Calculated properties

Calculations on RuNiGaAl (P4mm) (biaxial ε∥ = -1%, (001) plane) with GGA-PBEsol yield an a of 2.957 Å, a cell length c of 5.705 Å, a theoretical density of 8.539 g cm⁻³, a mean nearest-neighbour distance of 2.520 Å, a shortest Ni nearest-neighbour distance of 2.507 Å and a longest Ni–neighbour distance in the first coordination sphere of 2.957 Å.
With PBE+D3(BJ), we obtain for TaMo3S6Se2 (Pm) an a of 5.580 Å, a lattice parameter b of 3.222 Å, a cell length c of 12.15 Å, a theoretical density of 6.225 g cm⁻³, a mean nearest-neighbour distance of 2.432 Å and a lattice parameter β (conventional cell) of 90.09 degrees.
With GGA-PBEsol, we obtain for WMoN2 (P3m1) an a of 2.906 Å, a cell length c of 6.321 Å, a theoretical density of 11.06 g cm⁻³ and a mean nearest-neighbour distance of 1.980 Å.
Calculations on InGa2AlSb4 (R3m) with r²SCAN yield an a of 4.420 Å, a cell length c of 43.34 Å, a theoretical density of 5.220 g cm⁻³, a mean nearest-neighbour distance of 2.679 Å, a shortest Ga nearest-neighbour distance of 2.650 Å and a longest Ga–neighbour distance in the first coordination sphere of 2.692 Å.